DFT results

Q: What does r2SCAN+D3(BJ)-ATM give for Cd4SSe3 in Cm (remark: doubtful: it includes the strain energy of another functional's geometry)?
A: The E_form is -0.77 eV/atom.